{"formula": "Sb₂Se₃S", "sg": "Cm", "xc": "MS1", "remark": "doubtful", "hole effective mass (harmonic mean over directions) [m₀]": 0.378}
{"formula": "Hf₂N₂S", "sg": "P6₃/mmc", "xc": "r2SCAN meta-GGA", "hole effective mass (harmonic mean over directions) [m₀]": 0.451}
{"formula": "KLaBaF6", "sg": "P3", "xc": "HSE06 hybrid DFT", "remark": "doubtful", "hole effective mass (harmonic mean over directions) [m₀]": 2.197}
{"formula": "Na₂PdO₂", "sg": "Cmc2₁", "xc": "DFT (PBEsol)", "remark": "doubtful", "hole effective mass (harmonic mean over directions) [m₀]": 2.683}
{"formula": "NbIrSi", "sg": "F-43m", "xc": "DFT (PBEsol)", "remark": "doubtful", "hole effective mass (harmonic mean over directions) [m₀]": 0.377}
{"formula": "lead orthosilicate", "sg": "I4/mmm", "xc": "mBJ", "hole effective mass (harmonic mean over directions) [m₀]": 0.862}
{"formula": "Bi2Se2IBr", "sg": "Pm", "xc": "TASK", "hole effective mass (harmonic mean over directions) [m₀]": 1.632}
{"formula": "Li₂TlBiI₄Br₂", "sg": "P1", "xc": "DFT (PBEsol)", "hole effective mass (harmonic mean over directions) [m₀]": 0.623, "isotropic shear modulus μ (Hill approximation) [GPa]": 6.91, "E_VRH [GPa]": 17.50, "VRH Poisson's ratio": 0.267, "longitudinal sound speed in the polycrystalline material [km/s]": 2.081}
{"formula": "Cu₂CdTiS₂Se₂", "sg": "Fmm2", "xc": "DFT (PBEsol)", "remark": "doubtful", "hole effective mass (harmonic mean over directions) [m₀]": 0.819}
{"formula": "HfSnS₄", "sg": "C2/c", "xc": "DFT-LDA", "hole effective mass (harmonic mean over directions) [m₀]": 0.824}
{"formula": "ScY₂Ga₂N₅", "sg": "R3m", "xc": "r2SCAN+D3(BJ)", "remark": "doubtful", "hole effective mass (harmonic mean over directions) [m₀]": 4.848}
{"formula": "LiAgPb2I6", "sg": "R3", "xc": "DFT (PBEsol)", "remark": "doubtful", "hole effective mass (harmonic mean over directions) [m₀]": 1.451}
{"formula": "Sc₂AsPSe₈", "sg": "P1", "xc": "r2SCAN+D3(BJ)", "remark": "doubtful", "hole effective mass (harmonic mean over directions) [m₀]": 0.603}
{"formula": "BaSr₃Mg₂Sb₄", "sg": "Cm", "xc": "DFT (PBEsol)", "hole effective mass (harmonic mean over directions) [m₀]": 0.312, "isotropic shear modulus μ (Hill approximation) [GPa]": 18.84, "E_VRH [GPa]": 47.67, "VRH Poisson's ratio": 0.265, "longitudinal sound speed in the polycrystalline material [km/s]": 3.607}
{"formula": "K4Ta3NbO12", "sg": "Im-3m", "xc": "vdW-DF2", "remark": "doubtful", "hole effective mass (harmonic mean over directions) [m₀]": 1.610}
{"formula": "LaScSe₃", "sg": "Pnma", "xc": "DFT (PBEsol)", "hole effective mass (harmonic mean over directions) [m₀]": 0.323, "isotropic shear modulus μ (Hill approximation) [GPa]": 31.33, "E_VRH [GPa]": 81.06, "VRH Poisson's ratio": 0.294, "longitudinal sound speed in the polycrystalline material [km/s]": 4.367}
{"formula": "Ba₂CrNbO₆", "sg": "Fm-3m", "xc": "MS1", "remark": "not the ground state", "hole effective mass (harmonic mean over directions) [m₀]": 2.969, "largest local magnetic moment (spin contribution) [μB]": 2.764}
{"formula": "TiGe₃N₄O₂", "sg": "P1", "xc": "HSE06 hybrid DFT", "hole effective mass (harmonic mean over directions) [m₀]": 3.320, "isotropic shear modulus μ (Hill approximation) [GPa]": 54.16, "E_VRH [GPa]": 135.7, "highest phonon frequency at q = 0 for the cell used in the calculation [1/cm]": 920.6, "ΔE_mix vs. Cmc21 Ge₂N₂O and Cmc21 Ti₂N₂O [meV/atom]": 24.56, "VRH Poisson's ratio": 0.253}
{"formula": "KNaTl₂O₂", "sg": "Cm", "xc": "DFT (PBEsol)", "hole effective mass (harmonic mean over directions) [m₀]": 1.460, "isotropic shear modulus μ (Hill approximation) [GPa]": 12.53, "E_VRH [GPa]": 31.78, "VRH Poisson's ratio": 0.268, "longitudinal sound speed in the polycrystalline material [km/s]": 2.473}
{"formula": "Cd3Hg2S4Te", "sg": "Imm2", "xc": "r2SCAN meta-GGA", "remark": "doubtful: the gap is so narrow that the bands may be inverted", "hole effective mass (harmonic mean over directions) [m₀]": 0.155}
{"formula": "Li₂AuInCl₆", "sg": "R3", "xc": "r2SCAN meta-GGA", "hole effective mass (harmonic mean over directions) [m₀]": 1.845}
{"formula": "HgTeSeS", "sg": "C2/m", "xc": "DFT-LDA", "hole effective mass (harmonic mean over directions) [m₀]": 0.597}
{"formula": "K₂AuAs", "sg": "Cmcm", "xc": "AK13", "hole effective mass (harmonic mean over directions) [m₀]": 3.009}
{"formula": "Ca₄AsS₂Cl", "sg": "I4/mmm", "xc": "mTASK", "hole effective mass (harmonic mean over directions) [m₀]": 0.668}